With r²SCAN, we obtain for CoPd<sub>4</sub>Ni<sub>3</sub>(11-20) (P3m1) (thickness t = 5.3 Å) an average DOS within approximately ±0.2 eV of the Fermi level of 1.019 states/eV per atom, a spin polarization ratio near the Fermi energy of -57.28 % and a largest on-site spin moment of 2.194 μB.
With GGA-PBEsol, we obtain for Y<sub>4</sub>Ga<sub>2</sub>O(100) (I4/mmm) (thickness t = 11.2 Å) an average DOS within approximately ±0.2 eV of the Fermi level of 0.733 states/eV per atom.
Calculations on the (11-20) surface of LaPtPdIn (P-6m2) (11.5 Å film) with r²SCAN (remark: doubtful) yield an average DOS within approximately ±0.2 eV of the Fermi level of 0.473 states/eV per atom.
With r²SCAN, we obtain for U<sub>2</sub>PN<sub>2</sub>(10-11) (P-3m1) (thickness t = 8.7 Å) (remark: doubtful: the average over energy may be far from the value at the Fermi level itself, and can even change the other way) an average DOS within approximately ±0.2 eV of the Fermi level of 0.550 states/eV per atom.
With TASK, we obtain for a (111) film of Nb (thickness t ≈ 11 Å) an average DOS within approximately ±0.2 eV of the Fermi level of 0.605 states/eV per atom.
Calculations on a (10-10) film of La<sub>2</sub>Ir (~11 Å thick, outermost La replaced by Lu) with GGA-PBEsol yield an average DOS within approximately ±0.2 eV of the Fermi level of 0.722 states/eV per atom.
With LDA, we obtain for Ni<sub>2</sub>SnAs(001) (Pmmn) (thickness t = 19.5 Å) an average DOS within approximately ±0.2 eV of the Fermi level of 0.594 states/eV per atom.
With GGA-PBEsol, we obtain for Ru<sub>2</sub>IrCuAl<sub>2</sub> (P4/mmm) an average DOS within approximately ±0.2 eV of the Fermi level of 0.994 states/eV per atom.